crystal; space group; theory; remark; result
Sr2PtAu; P21/m; DFT-r2SCAN; -; "C44 31.4 GPa; C55 22.1 GPa; C66 29.3 GPa; C15 2.9 GPa; C25 0.3 GPa; C35 1.7 GPa"
KSnAs; P63mc; r²SCAN+rVV10; -; "average K Bader charge 0.75 e; average Sn Bader charge 0.25 e; average As Bader charge -1.00 e"
francium potassium ytterbium iodide (Fr2KYbI6); Fm-3m, #225; r²SCAN+rVV10; -; magnetic moment per atom 0.00 Bohr magnetons per atom
intermetallic Ta4Mo3; C2/m, #12; DFT-r2SCAN; -; volume 16.9 Å^3/atom
intermetallic La3NiPt2Sn3; P-62m, #189; DFT-r2SCAN; -; formation energy per atom -1.02 eV atom⁻¹
intermetallic YScNi2Zn; Imm2, #44; DFT-r2SCAN; -; "distance between nearest nickel atoms 2.41 Å; d_NN(Ni–Zn) 2.51 Å; d_NN(Sc–Ni) 2.70 Å; d_NN(Y–Ni) 2.72 Å"
gadolinium aluminum oxide (Gd3AlO6); Cmc2_1, #36; DFT-r2SCAN; -; "shear modulus G 64.9 GPa; Young's modulus 170 GPa; transverse contraction ratio 0.31; mass per unit volume 7.24 g/cm³; K 146 GPa; universal anisotropy index A^U 0.26"
C7H4N2O2S2; P2_1/c, #14; DFT-HSE06; -; calculated VBM–CBM gap 2.94 eV
intermetallic Sr2Ag3Zn5; Ibam, #72; DFT-r2SCAN; -; "R(450 nm) 73 %; R(550 nm) 78 %; R(633 nm) 78 %; R(650 nm) 78 %"
TiFeRhIn; F-43m; DFT-r2SCAN; -; mass per unit volume 8.81 g/cm³
intermetallic Fe2Rh3Pt2; Cmmm, #65; DFT-r2SCAN; -; "R(450 nm) 72 %; R(550 nm) 71 %; R(633 nm) 73 %; R(650 nm) 73 %"
BiIr4S8; C2/m; DFT-r2SCAN; metallic, and in good metals electrons carry most of the heat; "B/G 1.89; P-wave velocity V_P 4.87 km s⁻¹; shear wave velocity 2.71 km s⁻¹; average elastic wave velocity v_m 3.02 km s⁻¹; Debye temperature T_D 342 K; κ_ph,min 0.83 W m-1 K-1"
rubidium cerium niobium oxide (Rb2CeNb2O7); Cmcm, #63; r²SCAN+U; -; formation energy per atom -2.99 eV atom⁻¹
intermetallic Fe2MoAl; P4/mmm, #123; DFT-r2SCAN; -; "average Fe Bader charge -0.69 e; average Mo Bader charge 0.13 e; average Al Bader charge 1.25 e"
intermetallic Hf3Mn2Au; P4/mmm, #123; DFT-r2SCAN; -; DOS at the Fermi level 1.03 per eV per atom
intermetallic Ca5Ga2Bi; I4/mcm, #140; DFT-r2SCAN; -; "Bi NQCC (absolute value) 25.5 MHz; highest nuclear quadrupole resonance frequency of bismuth 4.25 MHz"
intermetallic W6Mo5Fe; P-1, #2; DFT-r2SCAN; -; "plasma frequency ω_p 4.29 eV; RMS Fermi velocity 5.20 ×10⁵ m/s; λ × ρ_0 15.0 ×10⁻¹⁶ Ω m²; smallest principal plasma frequency 3.57 eV; maximum plasma frequency 4.82 eV; resistivity–mean free path product along the best axis 11.8 ×10⁻¹⁶ Ω m²"
intermetallic ZrV6Sn6; P6/mmm, #191; DFT-r2SCAN; -; "μ_0M_s 0.039 T; spin polarization at the Fermi level 10 %"
intermetallic Ba2MgGa3Sn4; P-4m2, #115; DFT-r2SCAN; -; calculated E_gap with SO coupling 0.00 eV
sodium barium vanadium selenide (Na2BaVSe4); I-42m, #121; r²SCAN+rVV10; -; "number of 5p electrons per barium atom in filled states 6.0; barium 5p band centre (filled states only, Fermi level at zero) -13.52 eV; number of 3d electrons per vanadium atom in filled states 3.6; vanadium 3d band centre (filled states only, Fermi level at zero) -2.56 eV; number of 4p electrons per selenium atom in filled states 5.0; selenium 4p band centre (filled states only, Fermi level at zero) -2.61 eV"
francium niobium chloride (Fr2NbCl6); Fm-3m, #225; r²SCAN+rVV10; -; magnetic moment per atom 0.11 Bohr magnetons per atom
palladium silver germanide (Pd14AgGe); Amm2, #38; DFT-r2SCAN; -; calculated VBM–CBM gap 0.00 eV
yttrium manganese palladium oxide (Y2MnPdO6); P2_1/c, #14; r²SCAN+U; -; "d_NN(Mn–O) 1.92 Å; d_NN(Pd–O) 2.16 Å; d_NN(Y–O) 2.23 Å"
sodium cobalt manganese chloride (NaCoMnCl6); C2/c, #15; DFT-HSE06; -; calculated E_g^dir 1.85 eV
lanthanum magnesium rhodium germanide (La2MgRh4Ge3); P-4m2, #115; DFT-r2SCAN; -; "orbital-resolved DOS at E_F for La 5d (eV⁻¹ per La atom) 0.92; orbital-resolved DOS at E_F for La 4f (eV⁻¹ per La atom) 0.11; orbital-resolved DOS at E_F for Rh 4d (eV⁻¹ per Rh atom) 0.53; orbital-resolved DOS at E_F for Ge 4s (eV⁻¹ per Ge atom) 0.056; orbital-resolved DOS at E_F for Ge 4p (eV⁻¹ per Ge atom) 0.59"
K2Pb2SeS2; C2/m, #12; r²SCAN+rVV10; -; "average K Bader charge 0.81 e; average Pb Bader charge 0.87 e; average Se Bader charge -1.17 e; average S Bader charge -1.09 e"
potassium cobalt fluoride (K2Co3F8); C2/m, #12; DFT-HSE06; -; maximum absolute site-projected moment within Co spheres 2.65 μ_B
Na2CeMgSe4; P2/m; r²SCAN+rVV10; -; "average Na Bader charge 0.86 e; average Ce Bader charge 1.86 e; average Mg Bader charge 1.69 e; average Se Bader charge -1.31 e"
BaUON2; P4/mmm, #123; r²SCAN shifted to the HSE06 gap with spin–orbit coupling; -; "ordinary index n_o at 589 nm (E ⊥ c) 3.30; refractive index n in the crystallographic c direction at λ = 589 nm 2.60"
lithium zirconium sulfide (LiZr4S8); F-43m, #216; DFT-r2SCAN; -; "average volume of lithium atoms by Bader partitioning 3.6 Å^3; average volume of zirconium atoms by Bader partitioning 12.6 Å^3; average volume of sulfur atoms by Bader partitioning 29.9 Å^3"
PbInSbBr6; P-31c; r²SCAN+rVV10; -; formation energy per atom -0.77 eV atom⁻¹
francium sodium chloride (Fr3NaCl4); Amm2, #38; r²SCAN+rVV10 shifted to the HSE06 gap; -; "direct absorption onset at α = 1 μm⁻¹ 5.67 eV; calculated absorption onset energy minus bandgap 0.05 eV; direct absorption onset at α = 10 μm⁻¹ 6.93 eV; direct optical absorption coefficient α at λ = 589 nm 0.00 per μm; photovoltaic efficiency limit of a 0.5 μm film from direct optical transitions 0.0 %"